Within RPBE at r2SCAN's lattice, fluorine at an interstitial site in 4H-SiC (polytype 4H, total charge Q = +1, local symmetry Cs) is found to have a bond length F-C (at the defect) of 1.501 Å.
A free-standing 0.51 nm thick (110) film of Cu in Fm3̄m, #225 (4 atomic layers thick, [001] transport direction, T = 300 K) was studied in r2SCAN (remark: not checked against measurements), where its ballistic conductance per width equals 7.52 G₀/nm, its ballistic conductance per cross-sectional area equals 1.15 ×10¹⁵ S/m², its ratio to the bulk's ballistic conductance per area equals 1.04 and its ratio to the bulk's conductivity (at the same constant relaxation time) equals 0.909.
Within scalar-relativistic LDA, an isolated pair of neutral C and Cs atoms (lowest electronic state found, relative to the separate atoms) (remark: not checked against measurements) is found to have an interaction energy (1 Å apart) of 66.78 eV, an interaction energy (1.1 Å apart) of 42.23 eV, an interaction energy (1.2 Å apart) of 26.23 eV, an interaction energy (1.3 Å apart) of 16.00 eV, an interaction energy (1.4 Å apart) of 9.508 eV and an interaction energy (1.5 Å apart) of 5.377 eV.
Within HSE06 on r2SCAN geometries, an In atom (bonded to 5 O at 2.05 to 2.34 Å) in underdense amorphous InGaZnO₄ of density 5.53 g/cm³ (quenched, defect-free, sample ID 7) (remark: such values missed their lab check, which had only other elements; a learned potential made the glass) is found to have a quadrupole coupling C_Q of ¹¹⁵In of -288 MHz.
Within PBEsol, the perovskite polymorph of BaTiO₃ ((110) film clamped to the lattice of SrRuO3, space group Amm2, pseudocubic axes a ≤ b, single domain at 0 K and fixed strain) (remark: the same calculation in r2SCAN+rVV10 missed its lab check; the cell is polar, so this may be a frozen ferroelectric's response) is found to have a mean static permittivity of 87.4, a static permittivity normal to the film of 41.1, a static permittivity along a of 46.5, a static permittivity along b of 46.7 and a static permittivity along c of 169.
Within HSE06 on r2SCAN geometries, an O atom (bonded to 1 In and 3 Zn; 2.46 Å from the defect) at an O vacancy holding two H (charge +2; as one H on metal and a hydroxyl; the missing O was bonded to 3 In; nearest metals In at 2.1 Å, In at 2.5 Å, Zn at 2.8 Å, In at 2.9 Å and Zn at 3.4 Å) in amorphous In-Ga-Zn oxide (In:Ga:Zn = 4:2:3) (remark: such values missed their lab check; a learned potential made the glass) is found to have a quadrupole coupling C_Q of ¹⁷O of 3.63 MHz.
the gas-phase ligand exchange Pt(CH3)3Cp + BH3 → PtH(CH3)2Cp + BH2CH3 was studied in PBE0-D3(BJ)//ωB97X-D3(BJ) (remark: not checked against measurements), where its activation enthalpy at 298 K (from separated reactants, singlet path) equals 45.3 kJ/mol.
Within DD-PBE0, substitutional N on the O site in amorphous Ga-Zn-O (Ga:Zn = 1:1) (site: O, original coordination: 2 Ga (1.84, 1.86 Å) + 1 Zn (1.94 Å), Fermi level: CBM, reference states: ½N₂ and ½O₂) (remark: a learned potential made the glass; not checked against measurements, and a related check on crystals missed; a single hole may be bound too weakly; one site in one model) is found to have a formation energy (charge 0) of 4.54 eV.
Within PBE0-D3(BJ), the gas-phase reaction Ta((CH3)3CN)(N(CH3)2)3 → TaH((CH3)3CN)(N(CH3)2)2 + CH3NCH2 (remark: not checked against measurements) is found to have a reaction enthalpy at 298 K of 194.5 kJ/mol and a reaction entropy at 298 K and 1 bar of 190 J/(mol K).
Dimethylbis(methylcyclopentadienyl)hafnium adsorbed on a full inhibitor layer of aniline (bound by aniline + OH* → C6H6N* + H2O; 4.2 per nm²) on amorphous HfO2 with 6.7 OH per nm² (1.19 nm² cell) was studied in transition-state theory on ωB97M-V//r2SCAN+rVV10 (remark: not checked against measurements; crowded by its periodic images; one patch of a glass that a learned potential made; with estimated vibrations), where its Arrhenius activation energy of molecular desorption (250 °C) equals 0.75 eV, its log10 of the rate constant of molecular desorption in s⁻¹ (150 °C) equals 9.4, its log10 of the rate constant of molecular desorption in s⁻¹ (250 °C) equals 11.1 and its log10 of the rate constant of molecular desorption in s⁻¹ (350 °C) equals 12.3.
Within HSE06 ΔSCF on r2SCAN+rVV10 geometries, a surface O atom (bonded to 3 Al; accepting an H bond from O; 2.9 Å below the adsorbate-free surface's top heavy atom) beside reacted MeSO3H (split into CH3O3S (on Al) and H (on O)) on a-Al₂O₃ functionalized with OH at 7.2 groups/nm² (at a coverage of 0.90/nm²) (remark: its lab check passed, but had no case like this; one small patch, and a learned potential made the glass; the surface is metastable, as it has a lower form; other products may be lower) is found to have a core-level O 1s binding energy (from the vacuum level of the adsorbate-free surface, calibrated to one measured line) of 536.23 eV and a core-level O 1s binding-energy shift (relative to the substrate's own line) of 0.24 eV.
tetragonal (P42/nmc) ZrO2 with Y on 6.25% of the cation sites and Nb on 6.25% of the cation sites (clamped to the polar phase's (001) plane at 0% biaxial strain, in its own lowest orientation, one quasi-random Zr28Y2Nb2O64 cell) was studied in r2SCAN+rVV10 (remark: not checked against measurements), where its shortest edge of the pseudocubic cell equals 5.069 Å, its middle edge of the pseudocubic cell equals 5.088 Å and its longest edge of the pseudocubic cell equals 5.276 Å.
LuPd₂Si in Pnma, #62 (r2SCAN-relaxed structure, c < b < a) was studied in LAK + Boltzmann transport with a constant relaxation time (remark: the same calculation in r2SCAN missed its lab check on Hall coefficients for a constant mean free path; so anisotropic that a polycrystal's value can lie far from the mean), where its ordinary weak-field Hall coefficient at 295 K (negative if electron-like) (field along a) equals -10.5 ×10⁻¹⁰ m³/C, its ordinary weak-field Hall coefficient at 295 K (negative if electron-like) (field along b) equals -2.84 ×10⁻¹⁰ m³/C, its ordinary weak-field Hall coefficient at 295 K (negative if electron-like) (field along c) equals -4.42 ×10⁻¹⁰ m³/C and its ordinary weak-field Hall coefficient at 295 K (negative if electron-like) (averaged over directions) equals -5.91 ×10⁻¹⁰ m³/C.
Within rev-vdW-DF2, N adlayer on the Al-terminated NiAl(100) surface (1.0 nm² of surface per periodic cell) (remark: not checked against measurements; lies above a mixture of thinner and denser layers in rev-vdW-DF2) is found to have a mean formation energy per adsorbate (6.0 per nm², against N2(g)) of -1.46 eV, a mean formation energy per adsorbate (8.0 per nm², against N2(g)) of -1.48 eV and a mean formation energy per adsorbate (10.0 per nm², against N2(g)) of -1.43 eV.
Within ωB97M-V/C-PCM//B3LYP-D4, the aqueous cleavage of the Si-Si bond of SiH(OSiH3)(SiH3)-SiH3 (a cluster model of silicon's native oxide) by F⁻ (with 3 extra explicit water molecules and 1 M etchant, via an associative route) (remark: this method missed its lab check; no saddle was found, so a constrained structure stands in for it) is found to have a Gibbs energy of the first transition state relative to the separated reactants (Si-F forms, 25 °C) of 45.1 kJ/mol, a Gibbs energy of the second transition state relative to the separated reactants (Si-Si breaks, 25 °C) of 56.1 kJ/mol and a Gibbs energy of the third transition state relative to the separated reactants (Si-O forms, 25 °C) of 59.9 kJ/mol.
the gas-phase reaction Zr(allyl)Cl3 → ZrCl3 + allyl was studied in a collision-limit estimate on r2SCAN-D4//PBE0-D3(BJ) (remark: not checked against measurements), where its log10 of an upper bound on the high-pressure rate constant in s⁻¹ (200 °C) equals -8.7, its log10 of an upper bound on the high-pressure rate constant in s⁻¹ (300 °C) equals -4.0 and its log10 of an upper bound on the high-pressure rate constant in s⁻¹ (400 °C) equals -0.6.